Simulation summary

Compound; Space group; System; Functional; Remark; Surface energy γ [J/m^2]; measured
L12 Pd3Ti(111) surface; -; thickness t = 4.5 Å; GGA-PBE; doubtful: it includes the strain energy of another functional's geometry; 1.58; -
IrPtSi2(100) surface; Pmn2_1, #31; thickness t = 7.1 Å; PET-OMAD-S (machine-learned potential); -; 2.05; -
B2 ruthenium monoaluminide(110) surface; Pm-3m, #221; thickness t = 6.3 Å; PET-MAD-S 1.6 (machine-learned potential); -; 2.45; -
L10 FeNi(110) surface; -; thickness t = 7.0 Å; LDA; doubtful: it includes the strain energy of another functional's geometry; 3.28; -
TaW2N3; P-62m; (10-10) surface, 17.3 Å film; GGA-PBEsol; -; 2.28; -
Al3Cu(010) surface; C2/m, #12; thickness t = 4.2 Å; PET-OMat-S (machine-learned potential); -; 1.09; -
ZrHf3N4(11-20) surface; R-3m, #166; thickness t = 6.4 Å; GGA-PBE; -; 2.69; -
galena (PbS); Fm-3m; (110) surface, 10.4 Å film; GGA-PBEsol; -; 0.55; -
AlGa2In2As5(010) surface; Cm, #8; thickness t = 6.1 Å; SCAN; doubtful: it includes the strain energy of another functional's geometry; 0.70; -
ZnSiPAs(11-20) surface; R3m, #160; thickness t = 5.8 Å; SevenNet-l3i5 (machine-learned potential); -; 0.31; -
B20 iron monosilicide(001) surface; -; thickness t = 11.1 Å; PET-OMat-S (machine-learned potential); -; 2.22; -
Al2NP; R3m; (11-20) surface, 6.9 Å film; GGA-PBE; doubtful: it includes the strain energy of another functional's geometry; 0.48; -
barium tungsten oxide(110) surface; I4_1/amd, #141; thickness t = 5.7 Å; GGA-PBE; -; 0.45; -
Si2CGe; Pmc21; (110) surface, 9.0 Å film; GGA-PBE; -; 0.68; -
NiCoGe2(010) surface; Pmc2_1, #26; thickness t = 11.7 Å; r²SCAN; -; 2.02; -
AlB2-type CaGa2; P6/mmm; (11-20) surface, 6.5 Å film; PET-OMAD-S (machine-learned potential); -; 0.97; -
SnZnPAs(010) surface; Cc, #9; thickness t = 8.2 Å; PET-OMAD-S (machine-learned potential); -; 0.69; -
PbK2PCl(100) surface; Cmmm, #65; thickness t = 6.5 Å; GGA-PBEsol; doubtful: it includes the strain energy of another functional's geometry; 0.05; -
lithium bismuthate(11-20) surface; R-3c, #167; thickness t = 10.8 Å; SevenNet-0 (machine-learned potential); -; 0.91; -
β-trisilicon tetranitride(0001) surface; -; thickness t = 5.9 Å; GGA-PBEsol; doubtful: it includes the strain energy of another functional's geometry; 2.78; Si3N4 (phase not stated): mean surface energy 1.8 J/m² (clean powder)
Ca2NI(11-20) surface; R-3m, #166; thickness t = 5.6 Å; GGA-PBE; doubtful: it includes the strain energy of another functional's geometry; 0.61; -
PdCo(10-10) surface; P-3m1, #164; thickness t = 4.5 Å; PET-OMat-S (machine-learned potential); -; 1.54; -
Al3NPAs(11-20) surface; P3m1, #156; thickness t = 3.7 Å; r²SCAN; -; 0.34; -
TiNiGe; Pnma; (001) surface, 10.5 Å film; GGA-PBE; -; 2.32; -
Ni4As3Bi(100) surface; Imm2, #44; thickness t = 5.5 Å; PET-OMat-S (machine-learned potential); -; 0.85; -
NiPdGe2(010) surface; Pmc2_1, #26; thickness t = 6.0 Å; GGA-PBE; doubtful: it includes the strain energy of another functional's geometry; 1.35; -
Nb2MoSi6; C222; (001) surface, 19.6 Å film; PET-OMat-S (machine-learned potential); -; 1.82; -
Ru2NbTa(110) surface; P4/mmm, #123; thickness t = 4.3 Å; MACE-MPA-0 (machine-learned potential); -; 2.07; -
Al2CuNi(110) surface; P4/mmm, #123; thickness t = 6.2 Å; r²SCAN; doubtful: it includes the strain energy of another functional's geometry; 1.52; -
MoW(010) surface; Cmme, #67; thickness t = 4.4 Å; PET-OMAD-S (machine-learned potential); -; 3.11; -
Al5Ni2(100) surface; C2/m, #12; thickness t = 8.9 Å; EAM (force field); -; 1.42; -
Pd; Fm-3m; (111) surface, 4.5 Å film; LDA (VWN); doubtful: it includes the strain energy of another functional's geometry; 1.94; Pd (fcc, Fm-3m): mean surface energy 2.1 J/m²